DFT results

| Formula | Theory | Remark | Thermodynamic energy threshold E<sub>thr</sub> at 0 K [eV] |
|---|---|---|---|
| gas-phase dissociative ionization e⁻ + Zr(MeCp)2Me → Zr(MeCp)Me⁺ + MeCp + 2 e⁻ | r2SCAN-D4//ωB97X-D3(BJ) | not checked against measurements | 10.06 |